DFT results

Co<sub>Ge</sub> in germanium-I (q = 0, S = 1/2, nearly C_3v, lattice parameters fixed at experimental values) was studied in PBEsol on HSE06 geometries (remark: another electronic state than HSE06's; may be spin-contaminated), where its net spin on all the Co atoms equals 0.92 electrons and its net spin on all the Ge atoms equals 0.08 electrons. Within HSE, Co<sub>La</sub> in hexagonal lanthanum oxide (q = -2, S = 1, approximate C1 symmetry) is found to have a net spin on all the Co atoms of 1.99 electrons, a net spin on all the La atoms of -0.04 electrons and a net spin on all the O atoms of 0.04 electrons. Within r2SCAN on HSE06 geometries, Co on Si's site in zinc-blende SiGe [F-43m] (an ordered alloy, charge -2, spin 3/2, about Td symmetry) is found to have a net spin on all the Co atoms of 2.18 electrons, a net spin on all the Ge atoms of 0.45 electrons and a net spin on all the Si atoms of 0.37 electrons. Within DD-PBE0 on HSE06 geometries, Co<sub>Ga</sub> in wurtzite gallium nitride [P6<sub>3</sub>mc] (spin-5/2 defect with charge +1 in a roughly C_3v configuration) is found to have a net spin on all the Co atoms of 3.10 electrons, a net spin on all the Ga atoms of 0.14 electrons and a net spin on all the N atoms of 1.76 electrons.